1. FeCoSi, (010) film, about 7 Å thick, with Hf for the outermost Co: DFT-PBEsol magnetic moment 0.5 μB/atom
2. Pd6HfSc in P63/mmc, hexagonal, neutral scandium-on-palladium antisite (site 2 of 2), 32-atom cell, from the pure elements: DFT-r2SCAN ΔE_f 0.7 eV
3. TaYN2 in R-3m, rhombohedral, oxygen substitutional on nitrogen, 1 in 14: MACE-MPA-0 (machine-learned potential) substitution energy E_sub -1.7 eV
4. Zn5Pd2Ir in I4/mmm, tetragonal, neutral carbon in an interstitial position, 32-atom cell: OFR2 electronic density of states near the Fermi level (within about 0.4 eV) 0.290 states/eV per atom
5. ScMnFe2C in P4/mmm, neutral C vacancy, 40-atom cell: DFT-PBEsol avg. 1NN radial relaxation around the defect (+ outward, − inward) -0.108 Å, maximum atomic displacement in the host lattice 0.302 Å
6. Co2SrC2 in I4/mmm, tetragonal, nickel substitutional on cobalt, 1 in 10: AM05 electronic density of states near the Fermi level (within about 0.4 eV) 0.329 states/eV per atom
7. AlGa2Hf2 in P4/mbm, tetragonal, titanium substitutional on hafnium, 1 in 16: DFT-PBEsol electronic density of states near the Fermi level (within about 0.4 eV) 0.463 states/eV per atom
8. RuLaGe3 in I4mm, tetragonal: r2SCAN+SOC (remark: doubtful: it includes the strain energy of another functional's geometry) formation energy -0.7 eV atom⁻¹
9. Hf4C2AsSe in P-6m2, hexagonal, (11-20) slab, 6.8 Å film: DFT-HSE06 theoretical energy gap 0.0 eV
10. SnAuSb in Pbca, orthorhombic: optPBE-vdW (remark: doubtful: it includes the strain energy of another functional's geometry) formation energy -0.1 eV atom⁻¹
11. ordered Ge1.5Si3.5C in Cm, monoclinic, neutral missing silicon atom (site 4 of 7), 36-atom cell: DFT-r2SCAN (remark: doubtful: the result may have an error that comes from the set-up or the analysis) avg. 1NN radial relaxation around the defect (+ outward, − inward) 0.304 Å
12. K3YV2O8 in P-3m1, Cl substituting for O (2-fold site), 12.5% Cl: mBEEF total spin moment per cell 1 Bohr magnetons, largest atomic spin magnetic moment 0.986 Bohr magnetons
13. FeMgCs2C6N6 in Fm-3m, cubic, neutral missing nitrogen atom, 32-atom cell, from the pure elements: DFT-HSE06 (remark: doubtful: it includes the strain energy of another functional's geometry) ΔE_f 5.5 eV
14. MgFe2O4 (magnesium ferrite) in P2/m, monoclinic, tin substitutional on iron, 1 in 8: r2SCANh theoretical widest gap in the density of states around E_F 1.590 eV, theoretical occupied-unoccupied gap 0.484 eV, total spin moment per cell 4 Bohr magnetons, largest atomic spin magnetic moment 3.788 Bohr magnetons
15. tetragonal PbTiO3 in P4mm, Sb substituting for Ti, 1 in 8: DD-RSH-CAM theoretical occupied-unoccupied gap 1.686 eV
16. Al3Ru4Mo in P4/mmm, tetragonal, neutral missing molybdenum atom, 32-atom cell: DFT-r2SCAN electronic density of states near the Fermi level (within about 0.4 eV) 0.607 states/eV per atom